Relaxed structures from a DFT study of a regular O atom near the interface of amorphous SiO2 on rutile SnO2(101)

They can include metastable forms and reference structures, such as a clean host or a free molecule. Learned potentials proposed many of the starting structures, and made any amorphous part.

A reaction's end (HO180Si40Sn50, charge +1), relaxed in r2SCAN:
271
Lattice="12.4198 0 0 1.6496 10.9909 0 0 0 26.076" pbc="T T T"
O 2.359 5.246 0.037
O 5.023 1.382 0.216
O 7.298 2.309 0.227
O 8.549 7.917 0.306
O 5.993 6.486 0.412
O 2.196 0.192 0.554
Sn 0.318 1.321 0.731
O 10.803 8.786 0.7
O 13.889 10.315 0.806
Sn 1.173 6.424 1.056
Sn 6.745 0.479 1.232
Sn 10.15 6.886 1.236
Sn 6.645 8.19 1.161
Sn 3.244 9.383 1.238
Sn 3.265 1.731 1.292
Sn 8.512 3.707 1.283
Sn 5.061 5.031 1.265
Sn 11.971 10.367 1.309
O 10.905 1.26 1.846
O 11.876 6.337 2.048
O 2.03 7.887 2.049
O 3.843 3.505 2.055
O 6.672 4.125 2.105
O 8.978 5.514 2.086
O 4.845 8.566 2.112
O 7.306 9.979 2.084
O 10.139 10.869 2.139
O 1.331 2.009 2.297
O 1.581 5.189 2.915
O 6.203 1.38 3.002
O 8.673 2.73 3.003
O 11.391 3.663 3.031
O 4.383 5.835 3.018
O 9.691 7.909 3.038
O 3.495 0.742 3.085
O 6.913 7.313 3.074
O 12.197 9.442 3.094
O 2.727 10.131 3.178
Sn 10.507 2.08 3.778
Sn 3.214 4.334 3.84
Sn 12.177 5.283 3.838
Sn 6.827 3.146 3.899
Sn 8.57 6.46 3.934
Sn 5.055 7.59 3.902
Sn 1.514 8.669 3.917
Sn 10.319 9.723 3.889
Sn 6.784 10.831 3.902
Sn 1.627 0.952 3.982
O 9.333 0.538 4.68
O 12.12 1.187 4.713
O 4.949 3.457 4.698
O 7.447 4.935 4.736
O 10.294 5.687 4.734
O 12.772 7.133 4.688
O 3.179 7.805 4.731
O 8.468 9.998 4.732
O 2.175 2.793 4.758
O 5.628 9.365 4.768
O 4.627 0.7 5.726
O 7.064 2.22 5.704
O 9.913 2.883 5.652
O 12.406 4.448 5.723
O 2.793 5.127 5.709
O 5.27 6.636 5.724
O 10.57 8.805 5.726
O 1.815 0.068 5.806
O 8.081 7.285 5.76
O 13.419 9.468 5.753
Sn 8.792 1.377 6.472
Sn 5.177 2.518 6.526
Sn 10.517 4.662 6.486
Sn 12.262 7.938 6.509
Sn 12.333 0.296 6.557
Sn 1.657 3.628 6.566
Sn 6.93 5.773 6.556
Sn 3.398 6.903 6.554
Sn 8.706 9.058 6.568
Sn 5.148 10.195 6.601
O 8.643 4.942 7.34
O 9.303 10.858 7.346
O 10.459 0.537 7.371
O 0.523 2.092 7.395
O 3.334 2.795 7.423
O 5.788 4.292 7.407
O 11.139 6.448 7.395
O 1.523 7.152 7.398
O 3.983 8.687 7.413
O 6.847 9.354 7.418
O 5.419 1.545 8.331
O 8.265 2.182 8.327
O 10.744 3.702 8.301
O 2.965 0.037 8.407
O 1.139 4.458 8.387
O 3.618 5.975 8.383
O 6.466 6.634 8.377
O 8.966 8.152 8.426
O 11.79 8.79 8.386
O 1.806 10.382 8.418
Sn 7.091 0.685 9.14
Sn 8.884 3.963 9.099
Sn 3.581 1.849 9.231
Sn 12.445 2.919 9.202
Sn 5.29 5.174 9.233
Sn 1.765 6.25 9.227
Sn 10.668 7.295 9.188
Sn 7.055 8.409 9.231
Sn 12.341 10.598 9.179
Sn 3.487 9.516 9.253
O 7.047 4.38 9.998
O 9.57 5.743 9.977
O 10.468 10.862 10.02
O 11.269 1.38 10.054
O 1.72 2.139 10.117
O 2.298 8.052 10.11
O 5.179 8.67 10.055
O 7.736 10.152 10.084
O 4.306 3.594 10.157
O 12.335 6.548 10.18
O 3.768 0.76 10.928
O 6.509 1.565 10.899
O 9.047 3.098 10.947
O 11.783 3.813 10.899
O 2.046 5.19 10.95
O 4.779 6.047 11.023
O 7.331 7.415 11.019
O 12.517 9.655 11.072
O 2.929 10.356 11.112
O 10.104 8.082 11.157
Sn 7.117 3.287 11.69
Sn 8.96 6.492 11.697
Sn 10.657 2.249 11.786
Sn 10.652 9.913 11.808
Sn 5.406 -0.001 11.886
Sn 1.985 1.094 11.905
Sn 12.646 5.407 11.873
Sn 5.421 7.827 11.948
Sn 3.707 4.497 11.95
Sn 1.76 8.921 11.958
O 12.587 1.662 12.627
O 7.894 5.207 12.739
O 6.228 9.438 12.682
O 9.018 10.707 12.743
O 9.598 0.719 12.796
O 3.192 2.748 12.816
O 5.651 4.178 12.831
O 10.703 5.812 12.803
O 3.48 8.058 12.755
O 1.205 7.051 12.912
O 0.943 4.146 13.205
O 7.802 2.523 13.341
O 5.267 1.211 13.469
O 10.894 3.231 13.514
Si 8.097 0.988 13.575
O 3.346 5.494 13.62
O 5.906 6.812 13.584
O 2.651 0.547 13.704
Si 12.478 2.917 13.733
Si 6.495 5.355 13.669
Si 2.713 6.937 13.719
O 11.11 9.156 13.755
O 13.645 9.676 13.778
Si 3.804 1.661 13.973
H 10.655 8.323 14.062
Si 10.59 5.453 14.436
Si 12.43 9.54 14.796
O 9.393 4.586 15.016
O 10.286 7 14.987
O 7.908 0.747 15.132
O 12.018 5.104 15.139
O 0.4 2.376 15.178
O 6.819 4.966 15.188
O 2.732 7.506 15.22
O 3.906 2.184 15.5
O 12.148 10.829 15.709
O 12.265 8.334 15.893
Si 8.146 4.579 16.04
Si 10.986 7.486 16.41
Si 7.582 1.506 16.544
O 7.961 3.082 16.591
Si 12.473 2.316 16.744
Si 12.567 5.233 16.69
Si 2.763 6.98 16.753
O 6.023 1.306 16.918
O 1.556 5.928 16.858
Si 4.638 2.169 16.955
O 10.968 1.886 17.122
O 8.471 5.703 17.15
O 4.064 6.086 17.069
Si 10.199 0.466 17.193
O 1.113 1.259 17.279
O 5.101 3.682 17.302
O 11.475 6.242 17.322
O 9.801 8.104 17.287
O 12.632 3.796 17.377
O 8.633 0.733 17.505
O 2.63 8.239 17.775
Si 8.829 7.012 18.046
O 3.606 1.586 18.07
Si 4.729 5.029 18.093
O 7.522 7.875 18.343
O 12.423 10.543 18.393
Si 2.12 1.091 18.517
O 5.057 8.306 18.564
O 5.983 5.802 18.774
O 3.745 10.51 18.85
Si 3.617 8.915 18.899
Si 6.216 7.375 19.129
O 3.777 4.561 19.31
O 9.467 6.511 19.42
O 1.497 1.984 19.728
Si 12.466 10.575 20.016
O 3.205 8.512 20.401
O 12.129 0.373 20.534
O 12.51 9.061 20.537
O 9.517 0.362 20.595
O 6.379 7.568 20.717
Si 0.397 1.779 20.92
Si 3.872 4.595 20.919
Si 9.769 6.326 20.984
O 11.688 2.932 21.202
O 9.804 4.76 21.301
O 1.386 6.904 21.306
O 11.209 6.924 21.322
O 2.528 3.873 21.427
O 3.92 6.136 21.374
O 7.947 9.582 21.419
Si 2.918 7.386 21.525
O 5.781 1.253 21.624
O 5.137 3.798 21.592
Si 12.499 7.815 21.556
Si 7.421 8.087 21.832
O 8.655 7.056 21.89
Si 9.32 0.853 22.131
Si 10.472 3.556 22.112
O 1.239 1.752 22.314
O 9.289 2.456 22.257
Si 8.067 10.918 22.327
Si 5.198 2.469 22.529
O 7.968 0.205 22.704
Si 2.292 2.916 22.698
O 10.655 0.385 22.921
O 3.065 7.968 23.003
O 3.697 2.227 23.116
O 12.529 8.336 23.086
O 6.702 8.175 23.279
O 10.907 4.083 23.601
O 4.678 9.873 23.698
O 7.184 10.685 23.659
O 1.741 3.945 23.816
O 6.14 2.496 23.87
O 2.118 10.271 23.868
Si 3.278 9.151 24.071
Si 6.187 9.487 24.118
Si 11.54 0.06 24.216
O 10.305 8.431 24.379
Si 11.955 8.412 24.578
O 11.802 1.402 25.076
O 12.188 10.023 25.077
Si 10.837 4.421 25.189
Si 1.533 4.032 25.391
Si 5.867 2.585 25.456
O 3.264 8.494 25.547
O 10.337 5.896 25.587
O 12.739 7.41 25.565
O 5.096 3.954 25.689
Si 9.542 9.025 25.672
O 6.257 9.331 25.697
O 9.057 10.53 25.68
O 12.382 4.273 25.785
O 1.938 2.588 25.996
O 9.842 3.392 25.981

A reaction's end (HO180Si40Sn50, charge +1), relaxed in r2SCAN:
271
Lattice="12.4198 0 0 1.6496 10.9909 0 0 0 26.076" pbc="T T T"
O 2.347 5.252 0.027
O 5.021 1.388 0.225
O 7.297 2.314 0.233
O 8.551 7.925 0.309
O 5.999 6.49 0.417
O 2.198 0.2 0.558
Sn 0.318 1.329 0.735
O 10.804 8.794 0.702
O 13.892 10.322 0.81
Sn 1.177 6.437 1.054
Sn 6.747 0.487 1.238
Sn 10.155 6.892 1.235
Sn 6.648 8.196 1.165
Sn 3.247 9.392 1.242
Sn 3.264 1.74 1.299
Sn 8.515 3.713 1.287
Sn 5.069 5.036 1.271
Sn 11.973 10.375 1.31
O 10.907 1.269 1.849
O 11.881 6.341 2.046
O 3.847 3.514 2.06
O 6.678 4.13 2.112
O 8.984 5.52 2.088
O 2.035 7.895 2.051
O 4.849 8.574 2.115
O 7.307 9.987 2.088
O 10.142 10.878 2.144
O 1.332 2.015 2.304
O 1.59 5.198 2.919
O 6.208 1.388 3.01
O 8.679 2.738 3.01
O 11.398 3.669 3.037
O 4.391 5.842 3.024
O 9.697 7.917 3.039
O 3.498 0.752 3.091
O 6.92 7.322 3.077
O 12.201 9.452 3.097
O 2.732 10.14 3.183
Sn 10.513 2.087 3.785
Sn 3.222 4.342 3.846
Sn 12.185 5.29 3.839
Sn 6.835 3.153 3.908
Sn 8.578 6.469 3.936
Sn 5.062 7.599 3.905
Sn 1.518 8.678 3.919
Sn 10.324 9.733 3.893
Sn 6.786 10.841 3.907
Sn 1.63 0.96 3.989
O 9.339 0.547 4.688
O 12.125 1.195 4.723
O 4.958 3.464 4.707
O 7.455 4.944 4.739
O 10.302 5.694 4.735
O 12.777 7.143 4.689
O 3.185 7.815 4.731
O 8.473 10.011 4.737
O 2.184 2.801 4.765
O 5.632 9.375 4.773
O 4.632 0.711 5.732
O 7.076 2.229 5.715
O 9.923 2.891 5.66
O 12.417 4.457 5.727
O 2.802 5.136 5.714
O 5.279 6.647 5.726
O 10.573 8.815 5.727
O 1.818 0.077 5.814
O 8.088 7.296 5.761
O 13.424 9.479 5.755
Sn 8.802 1.385 6.483
Sn 5.189 2.525 6.537
Sn 10.528 4.673 6.488
Sn 12.265 7.95 6.51
Sn 12.337 0.303 6.569
Sn 1.669 3.636 6.571
Sn 6.939 5.784 6.559
Sn 3.408 6.916 6.553
Sn 8.709 9.071 6.571
Sn 5.152 10.207 6.607
O 8.652 4.946 7.339
O 10.466 0.55 7.386
O 0.534 2.1 7.401
O 3.346 2.804 7.434
O 5.801 4.301 7.414
O 11.144 6.46 7.395
O 1.532 7.167 7.395
O 3.989 8.699 7.418
O 6.85 9.367 7.421
O 9.319 10.866 7.361
O 5.44 1.549 8.339
O 8.287 2.187 8.349
O 10.757 3.716 8.309
O 2.97 0.05 8.416
O 1.149 4.469 8.39
O 3.631 5.986 8.38
O 6.474 6.648 8.379
O 8.964 8.164 8.422
O 11.792 8.806 8.381
O 1.807 10.392 8.43
Sn 8.895 3.978 9.102
Sn 7.117 0.684 9.163
Sn 3.604 1.855 9.24
Sn 12.454 2.93 9.202
Sn 5.301 5.189 9.236
Sn 1.78 6.269 9.219
Sn 10.668 7.315 9.185
Sn 7.058 8.425 9.235
Sn 12.335 10.607 9.199
Sn 3.49 9.529 9.26
O 7.063 4.398 10.006
O 9.574 5.754 9.965
O 11.284 1.396 10.062
O 1.729 2.155 10.126
O 2.315 8.062 10.123
O 5.183 8.687 10.063
O 7.735 10.166 10.09
O 10.481 10.864 10.079
O 4.322 3.606 10.162
O 12.348 6.559 10.16
O 3.779 0.773 10.941
O 6.506 1.59 10.9
O 11.804 3.817 10.92
O 2.065 5.2 10.934
O 9.071 3.138 10.974
O 4.789 6.065 11.024
O 7.332 7.425 11.02
O 10.105 8.086 11.126
O 12.541 9.663 11.067
O 2.93 10.377 11.123
Sn 7.124 3.302 11.692
Sn 8.969 6.509 11.686
Sn 10.674 2.269 11.787
Sn 5.427 0.014 11.897
Sn 1.985 1.111 11.898
Sn 3.721 4.513 11.949
Sn 12.673 5.443 11.85
Sn 10.698 9.88 11.888
Sn 5.43 7.844 11.957
Sn 1.769 8.936 11.977
O 12.553 1.725 12.652
O 6.239 9.457 12.691
O 9.048 10.769 12.729
O 9.641 0.798 12.832
O 3.195 2.763 12.817
O 5.668 4.202 12.826
O 7.927 5.23 12.764
O 10.719 5.771 12.759
O 3.493 8.073 12.778
O 1.225 7.044 12.903
O 1.008 4.186 13.188
O 7.814 2.564 13.351
O 5.258 1.221 13.48
Si 8.12 1.027 13.581
O 10.967 3.406 13.572
O 3.378 5.507 13.621
O 5.928 6.829 13.59
O 2.622 0.575 13.704
Si 6.513 5.372 13.676
Si 2.723 6.94 13.727
O 11.071 9.082 13.701
Si 12.572 2.97 13.756
O 13.63 9.652 13.785
Si 3.796 1.673 13.976
H 10.514 7.567 14.245
Si 10.635 5.041 14.286
Si 12.325 9.465 14.709
O 10.282 6.851 14.906
O 7.898 0.783 15.133
O 9.37 4.502 15.072
O 12.035 5.021 15.141
O 0.447 2.37 15.181
O 6.812 4.962 15.194
O 2.707 7.478 15.237
O 3.886 2.184 15.507
O 12.075 10.725 15.695
O 12.234 8.238 15.822
Si 8.112 4.549 16.073
Si 10.971 7.409 16.362
Si 7.555 1.487 16.564
Si 12.461 2.268 16.739
O 7.902 3.068 16.653
Si 12.545 5.175 16.698
Si 2.728 6.953 16.769
O 5.993 1.273 16.924
O 1.514 5.905 16.888
O 10.945 1.827 17.03
Si 4.618 2.151 16.962
O 4.029 6.055 17.076
Si 10.169 0.405 17.154
O 8.445 5.673 17.174
O 9.769 8.049 17.196
O 1.086 1.206 17.287
O 5.085 3.66 17.319
O 11.411 6.163 17.286
O 12.608 3.741 17.394
O 8.613 0.701 17.506
O 2.604 8.211 17.793
Si 8.819 6.998 18.034
O 3.58 1.566 18.07
Si 4.713 5.014 18.101
O 7.519 7.867 18.344
O 12.41 10.531 18.384
Si 2.101 1.063 18.524
O 5.044 8.292 18.543
O 5.971 5.795 18.766
Si 3.604 8.89 18.903
O 3.732 10.486 18.868
Si 6.205 7.37 19.12
O 3.769 4.556 19.326
O 9.498 6.545 19.407
O 1.482 1.969 19.726
Si 12.453 10.566 20.006
O 3.211 8.484 20.408
O 12.115 0.362 20.529
O 12.498 9.05 20.528
O 9.508 0.352 20.594
O 6.357 7.573 20.708
Si 0.384 1.766 20.921
Si 3.862 4.58 20.934
Si 9.766 6.327 20.975
O 11.681 2.924 21.201
O 9.804 4.756 21.27
O 1.374 6.899 21.319
O 2.518 3.849 21.428
O 3.905 6.116 21.405
O 11.196 6.926 21.354
O 7.946 9.572 21.418
Si 2.909 7.372 21.541
O 5.776 1.242 21.629
O 5.129 3.785 21.603
Si 12.491 7.817 21.564
Si 7.406 8.079 21.824
O 8.631 7.036 21.871
Si 9.315 0.852 22.127
Si 10.461 3.556 22.1
O 9.277 2.457 22.244
O 1.226 1.735 22.315
Si 8.067 10.907 22.328
Si 5.189 2.454 22.537
O 7.966 0.2 22.704
Si 2.282 2.896 22.701
O 10.653 0.398 22.923
O 3.053 7.966 23.013
O 3.687 2.208 23.121
O 12.527 8.356 23.088
O 6.69 8.166 23.273
O 10.886 4.092 23.589
O 4.674 9.87 23.698
O 7.185 10.672 23.66
O 1.734 3.931 23.814
O 6.132 2.487 23.877
O 2.115 10.276 23.873
Si 3.272 9.153 24.076
Si 6.182 9.479 24.116
Si 11.539 0.07 24.217
O 10.303 8.442 24.381
Si 11.953 8.425 24.579
O 11.803 1.41 25.079
O 12.185 10.036 25.081
Si 10.827 4.427 25.18
Si 1.522 4.034 25.388
Si 5.866 2.588 25.462
O 10.334 5.904 25.584
O 12.736 7.421 25.565
O 3.26 8.499 25.553
O 5.1 3.96 25.694
Si 9.542 9.034 25.676
O 6.254 9.327 25.695
O 9.055 10.539 25.686
O 12.371 4.272 25.773
O 1.933 2.597 26.005
O 9.832 3.399 25.974

A reaction's end (HO180Si40Sn50, charge +1), relaxed in r2SCAN:
271
Lattice="12.4198 0 0 1.6496 10.9909 0 0 0 26.076" pbc="T T T"
O 2.343 5.256 0.023
O 5.023 1.392 0.224
O 7.297 2.32 0.228
O 8.553 7.929 0.305
O 6.003 6.493 0.416
O 2.204 0.207 0.556
Sn 0.323 1.336 0.736
O 10.801 8.803 0.704
O 13.899 10.33 0.817
Sn 1.183 6.445 1.055
Sn 6.75 0.495 1.236
Sn 10.161 6.896 1.226
Sn 6.652 8.2 1.161
Sn 3.255 9.399 1.238
Sn 3.268 1.748 1.296
Sn 8.518 3.719 1.278
Sn 5.073 5.039 1.267
Sn 11.977 10.383 1.304
O 10.91 1.277 1.846
O 11.885 6.345 2.044
O 3.851 3.52 2.059
O 6.683 4.137 2.109
O 8.99 5.526 2.083
O 2.045 7.9 2.052
O 4.856 8.582 2.115
O 7.309 9.994 2.084
O 10.146 10.888 2.142
O 1.338 2.02 2.305
O 1.595 5.205 2.919
O 6.214 1.394 3.011
O 8.685 2.747 3.003
O 11.404 3.676 3.034
O 4.397 5.849 3.022
O 9.702 7.924 3.035
O 3.505 0.76 3.09
O 6.923 7.328 3.075
O 12.207 9.463 3.094
O 2.744 10.147 3.183
Sn 10.519 2.093 3.779
Sn 3.227 4.351 3.843
Sn 12.189 5.298 3.836
Sn 6.843 3.16 3.903
Sn 8.584 6.476 3.929
Sn 5.067 7.606 3.904
Sn 1.526 8.688 3.913
Sn 10.329 9.742 3.888
Sn 6.791 10.845 3.904
Sn 1.64 0.966 3.988
O 9.343 0.56 4.687
O 12.135 1.206 4.721
O 4.966 3.477 4.705
O 7.464 4.949 4.738
O 10.307 5.705 4.733
O 12.786 7.152 4.683
O 3.192 7.826 4.735
O 8.476 10.015 4.733
O 2.197 2.807 4.768
O 5.643 9.378 4.778
O 4.64 0.718 5.731
O 7.082 2.243 5.716
O 9.928 2.908 5.655
O 12.422 4.466 5.723
O 2.811 5.146 5.713
O 5.283 6.652 5.728
O 10.575 8.82 5.72
O 13.433 9.492 5.748
O 1.833 0.084 5.815
O 8.088 7.3 5.756
Sn 8.812 1.409 6.482
Sn 5.192 2.536 6.531
Sn 10.533 4.686 6.486
Sn 12.275 7.966 6.498
Sn 12.352 0.313 6.563
Sn 1.677 3.649 6.567
Sn 6.945 5.789 6.554
Sn 3.413 6.926 6.555
Sn 8.708 9.073 6.564
Sn 5.167 10.21 6.613
O 8.658 4.969 7.349
O 9.332 10.873 7.34
O 10.48 0.572 7.375
O 0.543 2.114 7.395
O 3.357 2.824 7.446
O 5.811 4.308 7.423
O 11.158 6.472 7.384
O 1.538 7.18 7.391
O 4.005 8.702 7.43
O 6.861 9.373 7.439
O 5.444 1.547 8.325
O 10.757 3.74 8.311
O 2.983 0.056 8.42
O 8.285 2.21 8.357
O 1.151 4.485 8.38
O 3.63 5.99 8.383
O 6.478 6.657 8.38
O 8.971 8.167 8.414
O 11.804 8.828 8.361
O 1.826 10.41 8.425
Sn 7.119 0.669 9.129
Sn 8.901 4.01 9.117
Sn 3.62 1.86 9.243
Sn 12.463 2.947 9.192
Sn 5.305 5.212 9.236
Sn 1.772 6.284 9.22
Sn 10.69 7.334 9.164
Sn 12.353 10.631 9.182
Sn 7.075 8.408 9.259
Sn 3.505 9.535 9.269
O 11.279 1.428 10.048
O 7.068 4.437 10.03
O 9.577 5.795 9.984
O 1.749 2.177 10.12
O 2.319 8.073 10.118
O 5.206 8.697 10.095
O 7.755 10.15 10.097
O 10.492 10.915 10.05
O 4.375 3.615 10.194
O 12.349 6.57 10.165
O 6.456 1.575 10.842
O 3.782 0.77 10.941
O 11.814 3.832 10.899
O 2.055 5.198 10.921
O 9.055 3.216 11.013
O 4.763 6.108 11.019
O 12.559 9.712 11.038
O 7.346 7.366 11.06
O 10.143 8.173 11.057
O 2.943 10.381 11.125
Sn 7.062 3.239 11.642
Sn 9.089 6.628 11.717
Sn 10.685 2.31 11.778
Sn 5.429 0.006 11.897
Sn 1.981 1.127 11.885
Sn 3.712 4.569 11.934
Sn 12.663 5.44 11.872
Sn 10.715 9.959 11.863
Sn 5.419 7.854 12
Sn 1.754 8.943 11.97
O 12.57 1.73 12.641
O 10.709 5.694 12.731
O 6.291 9.439 12.719
O 9.048 10.855 12.685
O 9.64 0.866 12.812
O 3.286 2.814 12.8
O 5.939 4.467 12.783
O 3.47 8.091 12.784
O 1.226 7.029 12.884
O 1.032 4.16 13.174
O 7.8 2.623 13.325
O 5.292 1.265 13.448
O 8.121 6.024 13.398
Si 8.127 1.083 13.569
O 10.974 3.382 13.552
O 3.373 5.508 13.622
O 10.993 9.184 13.637
O 2.655 0.62 13.677
Si 2.709 6.945 13.733
O 5.713 6.913 13.75
Si 12.574 2.97 13.769
O 13.586 9.609 13.769
Si 6.503 5.563 13.879
Si 3.831 1.712 13.957
H 8.716 6.378 14.174
Si 10.569 5.002 14.347
Si 12.246 9.388 14.654
O 10.05 6.558 14.911
O 7.909 0.834 15.117
O 9.345 4.232 15.098
O 12.021 4.951 15.129
O 0.442 2.338 15.182
O 6.818 4.985 15.331
O 2.675 7.447 15.251
O 3.906 2.191 15.494
O 12.116 8.071 15.63
O 12.058 10.59 15.725
Si 8.14 4.448 16.156
Si 10.828 7.274 16.173
Si 7.529 1.423 16.59
Si 12.408 2.234 16.731
Si 12.498 5.146 16.7
O 7.828 3.004 16.766
Si 2.697 6.893 16.774
O 5.959 1.194 16.915
O 1.489 5.84 16.895
O 10.891 1.761 16.976
Si 4.604 2.104 16.965
Si 10.146 0.323 17.145
O 4.01 5.997 17.057
O 9.699 7.99 17.067
O 11.364 6.149 17.233
O 1.026 1.178 17.304
O 8.515 5.559 17.253
O 5.074 3.602 17.353
O 12.529 3.705 17.398
O 8.582 0.598 17.499
O 2.585 8.143 17.808
O 3.542 1.515 18.042
Si 8.845 6.962 18.015
Si 4.692 4.971 18.102
O 7.51 7.789 18.305
O 12.413 10.506 18.4
Si 2.066 1.02 18.516
O 5.036 8.254 18.527
O 5.947 5.753 18.768
O 3.703 10.441 18.845
Si 3.594 8.844 18.895
Si 6.199 7.328 19.101
O 3.734 4.542 19.326
O 9.558 6.631 19.41
O 1.483 1.926 19.737
Si 12.446 10.544 20.017
O 3.216 8.454 20.409
O 12.482 9.031 20.545
O 9.503 0.341 20.598
O 12.108 0.335 20.552
O 6.359 7.557 20.686
Si 0.378 1.742 20.927
Si 3.844 4.561 20.933
Si 9.775 6.334 20.972
O 11.677 2.908 21.193
O 9.809 4.751 21.223
O 1.37 6.886 21.338
O 2.502 3.827 21.426
O 3.896 6.091 21.42
O 11.193 6.91 21.427
O 7.949 9.554 21.414
Si 2.908 7.354 21.549
O 5.766 1.223 21.625
O 5.114 3.762 21.591
Si 12.49 7.806 21.588
Si 7.399 8.061 21.81
O 8.618 7.011 21.867
Si 9.309 0.854 22.125
Si 10.454 3.558 22.076
O 9.267 2.46 22.228
O 1.211 1.722 22.328
Si 8.066 10.891 22.322
Si 5.179 2.436 22.531
O 7.961 0.199 22.703
Si 2.273 2.88 22.703
O 10.643 0.408 22.933
O 3.056 7.962 23.016
O 3.678 2.191 23.121
O 12.547 8.367 23.105
O 6.672 8.154 23.256
O 10.871 4.103 23.567
O 4.67 9.871 23.697
O 7.189 10.654 23.657
O 1.737 3.926 23.812
O 6.123 2.479 23.871
O 2.112 10.277 23.876
Si 3.269 9.154 24.073
Si 6.178 9.467 24.106
Si 11.539 0.079 24.218
O 10.308 8.452 24.381
Si 11.957 8.435 24.588
O 11.808 1.417 25.08
O 12.187 10.047 25.093
Si 10.822 4.434 25.16
Si 1.518 4.039 25.383
Si 5.866 2.59 25.456
O 10.333 5.91 25.575
O 12.733 7.432 25.579
O 3.258 8.501 25.553
O 5.101 3.963 25.69
Si 9.542 9.042 25.674
O 6.25 9.317 25.686
O 9.055 10.546 25.684
O 12.364 4.275 25.756
O 1.93 2.605 26.01
O 9.828 3.406 25.958
